First-principles data

Si3Ge (P-4m2) with As on 0.694% of the Si sites (2.5×10²⁰ cm⁻³), ordered alloy, periodic array of neutral dopants, site beside 2 Si and 2 Ge, at the undoped r2SCAN lattice, site symmetry mm2, no spin-orbit coupling
functional: LAK on r2SCAN geometries
remark: not checked against measurements; another form is close in energy, and other methods may prefer it
Fermi energy measured from the bottom of the conduction band for rigid filling of the undoped host bands with as many electrons: 0.226 eV
density of states at the Fermi energy for a rigid-band model of the pristine host with equal electron density: 2.7e+21 per eV per cm³

H-loss channel forming SiH(C₂H₄)⁻ in DEA to gaseous SiH₂(C₂H₄)
functional: B2GP-PLYP-D3(BJ)//ωB97X-D3(BJ)
remark: not checked against measurements
thermodynamic threshold (T = 0 K): 2.22 eV

GaInZnO₄ (#160), Y(Ga), ordered model, neutral, 1e20 defects/cm³, averaged over directions
functional: r2SCAN + T-matrix and Boltzmann transport
remark: this method missed its lab check; the real, disordered material conducts heat much less well; probably a little high, from the phonon mesh
suppression of the phonon thermal conductivity at 300 K: 9.9 %
additional thermal resistivity at 300 K: 4.5 m K/kW

α-cristobalite SiO2(101) with 4.9 single silanols per nm², reaction Hf-O-H* + Zr(NMe2)4 → Hf-O-Zr(NMe2)3* + HNMe2 (next cycle's ligand exchange; following O-H* + HfCl4 → O-HfCl3* + HCl and then O-HfCl3* + H2O → O-HfCl2(OH)* + HCl and then O-HfCl2(OH)* + H2O → O-HfCl(OH)2* + HCl and then O-HfCl(OH)2* + H2O → O-Hf(OH)3* + HCl; the grafted Hf is bonded to one O and one OH of the surface), 1.63 nm² cell
functional: RPBE//r2SCAN+rVV10
remark: not checked against measurements
binding energy before reaction (negative if bound): 0.12 eV
net reaction energy including product desorption, from separated reactants to separated products: -0.41 eV
best-site reaction energy including product desorption, from separated reactants to separated products (best of the sites found): -0.56 eV
reaction energy from separated reactants to adsorbed products, before desorption: -0.70 eV
desorption energy of the gaseous product: 0.29 eV